Calculated properties

Crystal	Symmetry	Case	Functional	Density of states within about 0.4 eV of the Fermi level [states/eV per atom]
TiTa2NbC4	P4mm	Zr substituting for Ta (site 1 of 2), 1 in 8	r2SCAN+SOC	0.301